{"compound": "fluorine-doped cubic-phase SrTiO₃ (Pm-3m) (F on 1.23% of O sites, 6.2×10²⁰ F atoms per cm³)", "system": "periodic array of neutral dopants, at the undoped r2SCAN lattice, site symmetry 4/mmm", "method": "r²SCAN", "remark": "not checked against measurements; forms that distort the whole host were lower", "avg. NN bond length at the F atom [Å]": 2.082, "off-site displacement of the fluorine atom [Å]": 0.00, "mean undoped-host bond length at the substitution site [Å]": 1.953}